Ba2CuZnGa2 (P-6m2) by PET-OMAD-S (machine-learned potential) (remark: without LO-TO splitting) => top optical phonon 194 cm⁻¹
beta-MgAgSb (P4/nmm), +1.5% biaxial strain in the (100) plane by r²SCAN (remark: without LO-TO splitting) => top optical phonon 194 cm⁻¹